Computed values

| Formula | Symmetry | System | Method | Remark | Result |
|---|---|---|---|---|---|
| Pb4ZnS5 | I4 | - | DFT-r2SCAN | - | theoretical minimum direct band gap 1.550 eV |
| RbLiTiF6 | P312, No. 149 | - | vdW-DF-C09 | without LO-TO splitting | highest-frequency Γ mode without LO–TO splitting 606 cm-1 |
| Li3Y3Pd2PtSi3 | Cm | Cm order | DFT-HSE06 | - | theoretical energy band gap 1.0 eV |
| B6As5Sb | Pm, No. 6 | -3% biaxial strain in (100), no Poisson relaxation | DFT-r2SCAN | - | harmonic mean of the directional hole effective masses 0.229 m₀; strain energy Es 31.33 meV per atom; average of the two in-plane principal stresses (tension taken as positive) -12.30 GPa |